DFT results

Q: What does DFT-LDA give for PdNi3 (Fmmm, #69)?
A: The electronic DOS in a window of about ±0.4 eV centered on the Fermi energy is 1.615 states/eV per atom, the electron spin polarization in an energy window around EF is -56.37 % and the maximum site-projected spin moment is 0.672 μB.

Q: What does r2SCAN+rVV10 give for Ni2CrIn3O6 (C2/m, #12)?
A: The electronic DOS in a window of about ±0.4 eV centered on the Fermi energy is 0.361 states/eV per atom, the electron spin polarization in an energy window around EF is 92.47 %, the maximum site-projected spin moment is 2.287 μB and the ΔH_mix relative to InCrO2 (R-3m) and InNiO2 (R-3m) is -8.719 meV per atom.

Q: What does HSE give for Al8YSr3 (P3m1, #156)?
A: The electronic DOS in a window of about ±0.4 eV centered on the Fermi energy is 0.455 states/eV per atom.

Task: estimate the rev-vdW-DF2 result for InAl2Y6Li3 (Immm, #71).
Answer: electronic DOS in a window of about ±0.4 eV centered on the Fermi energy 0.821 states/eV per atom

Task: estimate the HSEsol result for Bi2Hg (P-3m1, #164).
Answer: electronic DOS in a window of about ±0.4 eV centered on the Fermi energy 0.306 states/eV per atom and maximum zone-centre vibrational frequency of the computational cell 110.7 cm^-1

Task: estimate the r2SCAN+rVV10 result for TiS2 (Pa-3).
Answer: electronic DOS in a window of about ±0.4 eV centered on the Fermi energy 0.537 states/eV per atom

Task: estimate the HSE result for Ga2Ag3Sr (P6/mmm, #191).
Answer: electronic DOS in a window of about ±0.4 eV centered on the Fermi energy 0.369 states/eV per atom

Task: estimate the r²SCAN result for NiMoTi2 (Cmmm, #65).
Answer: electronic DOS in a window of about ±0.4 eV centered on the Fermi energy 0.875 states/eV per atom and maximum zone-centre vibrational frequency of the computational cell 309.5 cm^-1

Task: estimate the r²SCAN result for CrWV4 (P4/mmm, #123).
Answer: electronic DOS in a window of about ±0.4 eV centered on the Fermi energy 1.180 states/eV per atom and maximum zone-centre vibrational frequency of the computational cell 294.2 cm^-1

Task: estimate the r²SCAN result for AlGa5N4As2 (P3m1, #156).
Answer: electronic DOS in a window of about ±0.4 eV centered on the Fermi energy 0.090 states/eV per atom

Task: estimate the DFT-LDA result for Zr2Pt (Immm).
Answer: electronic DOS in a window of about ±0.4 eV centered on the Fermi energy 0.647 states/eV per atom

Q: What does r2SCAN+rVV10 give for PdNiV8 (Cmmm, #65)?
A: The electronic DOS in a window of about ±0.4 eV centered on the Fermi energy is 1.225 states/eV per atom.